Calculated properties

| Formula | Symmetry | System | Theory | Remark | Result | measured |
|---|---|---|---|---|---|---|
| NaCrSe2 | C2/m, no. 12 | P = 1 GPa | GGA-PBE | not the ground state | orientationally averaged effective hole mass (harmonic average) 0.495 m0; largest local spin magnetic moment μ_spin 2.793 μB | NaCrSe2 (R-3m) at ambient pressure: ordered moment 2.3 μB (for Cr, neutron diffraction) |
| ZrPtGe | F-43m, no. 216 | - | LDA | - | orientationally averaged effective hole mass (harmonic average) 0.411 m0; modulus of rigidity (Hill average) 65.56 GPa; VRH Young's modulus 174.5 GPa; c11 236.2 GPa; c12 139.9 GPa | - |
| PbZn3Se2Te2 | Pm | - | GGA-PBE | doubtful | orientationally averaged effective hole mass (harmonic average) 0.512 m0 | - |
| InGaS2 | P-6m2 | - | PBE+rVV10L | - | orientationally averaged effective hole mass (harmonic average) 0.344 m0 | - |
| CaFCl | P63/mmc | - | GGA-PBE | - | orientationally averaged effective hole mass (harmonic average) 1.397 m0 | - |
| NaBiPb2O6 | P4mm | on the lattice of NaBiZr2O6 | mBJ | doubtful | orientationally averaged effective hole mass (harmonic average) 1.436 m0 | - |
| Zn6S2Se3Te | Cm, no. 8 | -3.6% strain along [010], no Poisson relaxation | PBE+D3(BJ) | doubtful | orientationally averaged effective hole mass (harmonic average) 0.465 m0 | - |
| pyrite-type CdSe2 | - | - | GGA-PBE | - | orientationally averaged effective hole mass (harmonic average) 0.411 m0 | - |
| Ga3AlP4 | R3m, no. 160 | P = 3 GPa | GGA-PBE | - | orientationally averaged effective hole mass (harmonic average) 0.271 m0 | - |
| SnZnO2 | P4mm, no. 99 | - | PBE+D3(BJ) | doubtful | orientationally averaged effective hole mass (harmonic average) 1.107 m0 | - |
| ZrSSe | - | nanosheet, under an in-plane biaxial strain of +3% | WC | - | orientationally averaged effective hole mass (harmonic average) 0.209 m0; E(ε) − E(0) 17.97 meV/atom; average in-plane stress (tensile positive) 2.322 N/m | - |
| Cu2GaAlO4 | C2/m, no. 12 | - | GGA-PBE | doubtful | orientationally averaged effective hole mass (harmonic average) 1.723 m0 | - |
| Ga4TeSe2S | - | nanosheet | GGA-PBEsol | - | orientationally averaged effective hole mass (harmonic average) 0.203 m0 | - |
| Mg2ZnO3 | P-3m1 | +3% uniaxial strain along [0001] | GGA-PBEsol | - | orientationally averaged effective hole mass (harmonic average) 1.046 m0 | - |
| gallium vanadate | Cmmm, no. 65 | P = 15 GPa | GGA-PBE | - | orientationally averaged effective hole mass (harmonic average) 1.701 m0 | - |
| W3MoO12 | Pmm2, no. 25 | - | r²SCAN | doubtful | orientationally averaged effective hole mass (harmonic average) 1.612 m0 | - |